Computed values

Bi2Mn6Ni [P-62m], -3% (10-10) biaxial strain, out-of-plane dimension fixed
functional: rev-vdW-DF2
near-Fermi-level density of states (DOS, window half-width ≈ 0.2 eV): 0.610 states/eV per atom
highest spin magnetic moment among all atomic sites: 3.515 Bohr magnetons

Ga2Ge2S5 [P-3m1], biaxial ε_∥ = -2.4%, (0001) plane
functional: rev-vdW-DF2
near-Fermi-level density of states (DOS, window half-width ≈ 0.2 eV): 0.138 states/eV per atom
strain energy: 9.865 meV atom⁻¹
average in-plane stress (tensile positive): -3.494 GPa

Cu2HfIn2Ni2Ti [P-4m2], P-4m2 ordering, 100% unlike pairs
functional: BEEF-vdW
calculated E_gap: 0.00 eV

C3Nb2Ru2 [C2/m], +2% (010) biaxial strain, out-of-plane dimension fixed
functional: PBEsol
calculated E_gap: 0.00 eV

Ba3C3N3Rh [P63/m], under 6 GPa pressure
functional: r²SCAN
ΔV/V_0: -8.949 %

Mn3Se4 [P63/m], in the ferromagnetic phase
functional: SCAN
magnetic moment: 1.86 μB per atom

CoFeV2 [P4/mmm]
functional: PBEsol
magnetic moment: 0.63 μB per atom

CoO6OsSr2 [I4/m]
functional: AM05
magnetic moment: 0.43 μB per atom

Cl6GaPd [P-1]
functional: r²SCAN
theoretical density: 3.739 g cm⁻³
avg. NN distance r_NN: 2.326 Å
lattice parameter a: 5.964 Å
b lattice parameter: 5.992 Å
c-axis lattice parameter: 6.420 Å
Cl-site bond distance averaged over the first neighbor shell: 2.374 Å

AuS2Sr [R-3m]
functional: MACE-MPA-0 (machine-learned potential)
remark: without LO-TO splitting
ω_max(Γ): 326 cm^-1

Ag3Ba2Sn3SrY3 [Imm2]
functional: r²SCAN
near-Fermi-level density of states (DOS, window half-width ≈ 0.4 eV): 0.529 states/eV per atom

Cl6InPbY [P312]
functional: r²SCAN
ΔH_f: -1.83 eV/atom

Co4Ge [C2/c]
functional: PBEsol
magnetic moment: 0.95 μB per atom

Pt3Se8Ta [C2/m], under 2 GPa pressure
functional: mBEEF
near-Fermi-level density of states (DOS, window half-width ≈ 0.4 eV): 0.281 states/eV per atom

Hf5Os4Co [P4/mmm], +3% biaxial strain in the (001) plane, other dimensions held
functional: HSEsol
remark: doubtful
near-Fermi-level density of states (DOS, window half-width ≈ 0.2 eV): 0.195 states/eV per atom

PtSe3TeZr [Pm], uniaxially strained by +1.5% along [001]
functional: LDA
near-Fermi-level density of states (DOS, window half-width ≈ 0.2 eV): 0.215 states/eV per atom